At the PET-OMat-S (machine-learned potential) level, indium monoselenide (I4/mmm) (+0.5% biaxial strain parallel to (001)) shows an atomic volume of 25.8 Å³ per atom.
According to SevenNet-0 (machine-learned potential), NiMnSb2O8 (Cmmm) has an atomic volume of 11.3 Å³ per atom.
According to DFT (PBEsol), Cu2CrSiSe4 (I-42m) has an atomic volume of 20.9 Å³ per atom.
According to DFT (PBEsol), HfSnSe₄ (P-42c) has an atomic volume of 30.0 Å³ per atom.
According to SG4, Ga₂In₄Sb₃As₃ (P-4m2) has an atomic volume of 29.3 Å³ per atom.
According to DFT (PBEsol), Cu2GaAlS4 (I-4) (-1.5% uniaxial strain along [110]) has an atomic volume of 18.1 Å³ per atom.
According to HSE06 hybrid DFT, Ag₄Au₃Sr₂ (Fmmm) (uniaxial [001] strain of -0.75%) has an atomic volume of 22.1 Å³ per atom.
At the r2SCAN meta-GGA level, Cu₂AlRh (Pmm2) shows an atomic volume of 12.8 Å³ per atom.
According to r2SCAN meta-GGA, Y₄In₃BN₈ (P3m1) has an atomic volume of 16.0 Å³ per atom.
At the MACE-MPA-0 (machine-learned potential) level, BeAs₂ (C2/c) (-0.8% biaxial strain parallel to (001)) shows an atomic volume of 19.3 Å³ per atom.
At the r2SCAN+D3(BJ) level, Zr₂WReS₈ (P3m1) shows an atomic volume of 20.1 Å³ per atom.
At the r2SCAN meta-GGA level, RbCdSbCl6 (P312) (+1.2% biaxial strain in the (0001) plane) shows an atomic volume of 32.9 Å³ per atom.